Compound & Case & Theory & Remark & Nuclear quadrupole coupling constant C_Q of ¹⁷O [MHz] \\
\hline
amorphous InGaZnO4 of low density (4.75 g/cm³) & O atom (bonded to 1 In, 1 Ga and 1 Zn at 1.88 to 2.07 Å), defect-free, quenched sample 8 & LAK on r2SCAN geometries & such values missed their lab check; a learned potential made the glass & 4.99 \\